formula  functional  remark  real part of the refractive index at 633 nm
a-Si:H (51 at.% Si and 49 at.% H, ρ = 1.801 g/cm³)  r2SCAN with HSE06's shift  a learned potential made the glass; this method failed a lab check: refractive index  2.851
Zn–W–O glass (33.3 at.% Zn, 8.3 at.% W and 58.3 at.% O)  r2SCAN with HSE06's shift  a learned potential made the glass  2.001
a-Zn25.9Sn10.7Mg8O55.4  r2SCAN with HSE06's shift  a learned potential made the glass  2.010
a-SiN:H (48 at.% Si, 10 at.% N and 42 at.% H, ρ = 2.176 g/cm³)  r2SCAN with HSE06's shift  a learned potential made the glass; this method failed a lab check: refractive index  2.961
a-SiN1.174 (ρ = 2.994 g/cm³)  r2SCAN with HSE06's shift  a learned potential made the glass; this method failed a lab check: refractive index  2.318
a-In29.4Ga7.3Zn4.1O59.2  r2SCAN with HSE06's shift  a learned potential made the glass  2.104
a-Ga15.4In13.7Zn13.7O57.3  r2SCAN with HSE06's shift  a learned potential made the glass  2.008
amorphous In87Hf13 oxide  r2SCAN with HSE06's shift  a learned potential made the glass  2.115
a-In20.1Ge10.6Ga7.2O62.1  r2SCAN with HSE06's shift  a learned potential made the glass  1.978
a-In26.4Al13.6O60  r2SCAN with HSE06's shift  a learned potential made the glass  1.968
a-SiN:H (52 at.% Si, 22 at.% N and 26 at.% H, ρ = 2.516 g/cm³)  r2SCAN with HSE06's shift  a learned potential made the glass; this method failed a lab check: refractive index  2.977
a-SiN:H (46 at.% Si, 33 at.% N and 21 at.% H, ρ = 2.543 g/cm³)  r2SCAN with HSE06's shift  a learned potential made the glass; this method failed a lab check: refractive index  2.602
Si–La–Ca–Na–O glass (25.5 at.% Si, 4.4 at.% La, 3.7 at.% Ca, 3.3 at.% Na and 63 at.% O)  r2SCAN with HSE06's shift  a learned potential made the glass  1.593
a-In23.2Ga16.8O60  r2SCAN with HSE06's shift  a learned potential made the glass  2.035
a-In28.1Hf8Sn1.9O62  r2SCAN with HSE06's shift  a learned potential made the glass  2.100
a-Si–B–La–O–N (21.5 at.% Si, 12.5 at.% B, 5.1 at.% La, 43.8 at.% O and 17 at.% N)  r2SCAN with HSE06's shift  a learned potential made the glass  1.708